Calculated properties

tetragonal V₂MnFe (space group P4/mmm, no. 123) | r2SCAN meta-GGA (remark: doubtful) | density of states within about 0.2 eV of the Fermi level 0.425 states/eV per atom | mean Fermi velocity 4.635 10⁵ m/s | spin polarisation near the Fermi level 40.45 % | largest spin moment on one atom 2.927 μB
niobium(IV) carbide, (001)-oriented film, around 9 angstroms thick, outermost niobium swapped out for molybdenum | PW91 | density of states within about 0.2 eV of the Fermi level 0.685 states/eV per atom
rhombohedral PbSnSe₃ (space group R3m, no. 160), nanosheet, thickness of 3 layers | vdW-DF-cx | density of states within about 0.2 eV of the Fermi level 0.302 states/eV per atom
rhombohedral NaSn₂As₂ (space group R-3m, no. 166), (11-20) face, film thickness 8.1 Å | DFT (PBE) | density of states within about 0.2 eV of the Fermi level 0.605 states/eV per atom
orthorhombic HfMoP₂ (space group Imm2, no. 44), (010) face, film thickness 6.8 Å | DFT (PBEsol) | density of states within about 0.2 eV of the Fermi level 0.654 states/eV per atom
trigonal NiCo₂Si₆ (space group P-3m1, no. 164), (11-20) face, film thickness 3.8 Å | r2SCAN meta-GGA | density of states within about 0.2 eV of the Fermi level 0.475 states/eV per atom
hexagonal HfMoN₂ (space group P-6m2, no. 187) | DFT-LDA | density of states within about 0.2 eV of the Fermi level 0.433 states/eV per atom | mean Fermi velocity 4.725 10⁵ m/s
MoGeSi (space group I4mm), (110) surface, 9.3 Å film | DFT (PBE) | density of states within about 0.2 eV of the Fermi level 0.585 states/eV per atom